Crystal, Space group, System, Theory, Remark, Result
a Si vacancy near the interface of Si3N4 on Si(111), -, "0.7 Å into the Si from interface 1, at a site bonded to 1 N + 3 Si", r2SCAN, one site in one model; a metastable level in HSE06; a nearby site is lower; a lower state of another sort isn't counted; the defect moves or rebonds away from this site; includes a wider rearrangement of the stack; the same calculation in HSE06 missed its lab check, (+2/0) charge transition level above the Si VBM 0.10 eV
the gas-phase protolysis SiI3OCH3 + HI → SiI4 + CH3OH, -, -, CCSD(T)//ωB97X-D3(BJ), -, enthalpy change of the reaction at 298 K 40.6 kJ mol⁻¹
F-43m AlSb containing 5.4×10²⁰ cm⁻³ of S_Sb defects (3.12% of Sb sites), -, "periodic array of neutral dopants, at the undoped r2SCAN+rVV10 lattice", r2SCAN, not checked against measurements, mean lattice strain Δa/a on cell relaxation -0.299 %; linear lattice strain per unit dopant concentration -5.58 Å^3; theoretical lattice-strain contribution to the doping-induced band gap change -0.012 eV
isolated Sn adatom on the bare MgO(100) surface, -, -, HSE06+D3(BJ)//r2SCAN+rVV10, the same calculation in r2SCAN+rVV10 missed its lab check on metal adatoms; D3's coefficients switch near this geometry, ΔE_ads from the free atom (negative = exothermic) -1.568 eV
monoclinic Ga2O3, -, "Sn_{Ga}–Zn_{Ga} pair, charge 0, on the Ga site with 6 O at 1.94 to 2.07 Å, atom: Zn with 6 O at 1.99 to 2.27 Å, part of the defect", r2SCAN ΔSCF, "such values missed their lab check, which had only other elements", ΔEB(Zn 2p) relative to Zn_Ga (q = -1) 0.46 eV; initial-state contribution to the Zn 2p core-level shift relative to substitutional Zn on the Ga site in charge state -1 0.47 eV; Zn 2p XPS shift due to final-state effects (referenced to zinc substituting for gallium in the -1 charge state) -0.01 eV
hexagonal La2O3, P-3m1, "F_{O}–Ge_{La} pair, charge -1, spin 1/2, on the O site with 4 La at a mean 2.39 Å, about C1 symmetry, nucleus: F with 3 La at 2.45 to 2.50 Å and 2 O at 2.79 to 2.80 Å, part of the defect, 3.21 Å from the atom with the most spin", HSE06, this charge is never the stable one; in a test radical the isotropic part was over 25% off the all-electron value, ¹⁹F isotropic hyperfine interaction A_iso 14.1 MHz; axial component b of the fluorine-19 hyperfine interaction (A∥ = a_iso + 2b) 3.85 MHz
α-cristobalite SiO2(101) with a single-silanol density of 4.9 nm⁻², -, "band of the Si-O stretch of OH bonded to Si (the higher in wavenumber of 2 such; one mode per cell) at the reacting site after the step O-SiH3* + H2O → O-SiH2(OH)* + H2 (earlier: SiH3(NiPr2) binds at O-H and loses NiPr2 as HNiPr2), 1.6 nm² cell", r2SCAN+rVV10, not checked against measurements; the product may have lower forms, IR intensity per cell with the field normal to the surface 130 km/mol
CHCHCCHCHC* → CHCHCCH* + CHC* on Rh(100), -, -, harmonic transition-state theory on optB88-vdW//rev-vdW-DF2, the same calculation in rev-vdW-DF2 missed its lab check on barriers, log10(kf/s⁻¹) at 200 °C 2.1; log10(kf/s⁻¹) at 300 °C 4.0; log10(kf/s⁻¹) at 400 °C 5.4; log10 of the reverse reaction rate per site in s⁻¹ at unit coverages and 300 °C 1.7
wurtzite AlN, P63mc, "Au_{Al}, charge -2", r2SCAN, such values missed their lab check, "N 1s binding energy shift relative to defect-free bulk in the initial-state approximation (single atom 2.2 Å from the defect centre) -1.22 eV; initial-state N 1s core-level binding-energy shift relative to the perfect crystal, averaged over 3 atoms 2.3 Å from the defect center -1.69 eV"
vapor-phase conversion of W(CH3)6 and OH into W(CH2)(CH3)5 and H2O by an abstraction mechanism, -, -, ωB97X-D3(BJ), -, length of the reacting C–H bond in the first reactant 1.10 Å; Mayer bond order of the reacting C-H bond in the first reactant 0.94; W Hirshfeld charge (first reactant) 0.64 e; net atomic charge on the first reactant's reaction-site C from Hirshfeld population analysis -0.24 e
a single Al adatom on Al(111) under 3% of biaxial tension, -, -, PBEsol, not checked against measurements, adatom migration barrier for hopping in the most favorable direction 0.049 eV
NH3 adsorbed on Sc/Si-terminated ScSi(010) (axes c < a < b), -, -, detailed balance with unit sticking on r2SCAN+rVV10//rev-vdW-DF2, the same calculation in rev-vdW-DF2 missed its lab check on binding energies, base-10 logarithm of the desorption rate constant in s⁻¹ at 200 °C 3.9; base-10 logarithm of the desorption rate constant in s⁻¹ at 300 °C 5.7; base-10 logarithm of the desorption rate constant in s⁻¹ at 400 °C 6.9
CO2 adsorbed on CO-precovered Ir(211) with 7.3 CO per nm², -, 1.09 nm² cell, r2SCAN+rVV10//rev-vdW-DF2, the same calculation in rev-vdW-DF2 missed its lab check on clean surfaces; the layer rearranges into a lower form than its reference, "binding energy to the surface (negative if bound) -0.68 eV; change in adsorbate binding energy from the clean surface (positive = weakened, negative = strengthened) 0.12 eV"
amorphous gallium zinc oxide with an atomic Ga:Zn ratio of 1:2, -, "O atom (of a hydroxyl; neighbours Ga at 1.88 Å (which has 4 O), Zn at 1.96 Å (4 O); H at 0.993 Å; 0.99 Å from the defect) at interstitial H (charge +1; as a hydroxyl; nearest metals Zn at 2.4 Å, Ga at 2.4 Å, Zn at 2.5 Å, Zn at 2.7 Å and Ga at 2.9 Å)", LAK ΔSCF on r2SCAN geometries, "a learned potential made the glass; without the cell's charged background, about 0.2 eV higher per unit of positive charge", oxygen 1s core-level binding energy minus its mean value in the film without defects 1.09 eV
O dangling bond (backed by one Al) with added H near the interface of amorphous Al2O3 on monolayer MoS2, -, 0.3 Å into the amorphous Al2O3 from interface 2, HISS, one site in one model; includes a wider rearrangement of the stack; a lower structure may be missing; a form with H as a separate proton is probably lower; not checked against measurements, "binding energy of H relative to the free atom (positive = bound), Fermi energy at the valence band edge of monolayer MoS2 3.11 eV"
α-quartz GeO2, P3121, "Al_{Ge}–P_{Ge} pair, in its lowest form at each charge", DD-r2SCAN, the supercell may bias an open shell's anisotropy; not checked against measurements, "linear strain dependence of the formation energy under in-plane biaxial tension on (001), defect charge +1, Fermi level pinned at the valence band edge 19 meV/%; strain derivative of the defect formation energy for uniaxial stress along [100] (tensile strain positive), charge state +1, EF at the VBM, minimum over defect orientations -7 meV/%; max. dE_f/dε over orientations (uniaxial stress ∥ [100], tensile ε > 0, q = +1, EF = E_VBM) 23 meV/%"